Simulation summary

| crystal | case | method | remark | structural relaxation energy of the q = 0 state from the atomic positions of the q = -1 state [eV] | Huang–Rhys factor in charge state 0, starting from the geometry of charge state -1 | effective vibrational energy ħΩ of the charge 0 state along the 0/-1 configuration coordinate [meV] | structural relaxation energy of the q = -1 state from the atomic positions of the q = 0 state [eV] | Huang–Rhys factor in charge state -1, starting from the geometry of charge state 0 | effective vibrational energy ħΩ of the charge -1 state along the 0/-1 configuration coordinate [meV] |
|---|---|---|---|---|---|---|---|---|---|
| Si | pair made of substitutional Pt and substitutional Ga, net spin 1 μB at charge 0 and 0 μB at charge -1 | HSE06 | the spin is unsure; such values missed their lab check | 0.18 | 14 | 13 | 0.18 | 14 | 13 |